Computed values

reaction Mo((CH3)3CNH)((CH3)3CN)(NH3)* → Mo((CH3)3CN)(NH3)* + (CH3)3CNH* on Mo/N-terminated β-Mo2N(001)
functional: rev-vdW-DF2
remark: the program warned about an electronic state
Mo-N distance in the transition state (breaking bond): 3.08 Å
magnitude of the transition state's imaginary frequency (rigid slab): 164 cm-1
net Bader charge on the adsorbate in the transition state: -0.52 e
zero-point correction to the forward barrier: -0.04 eV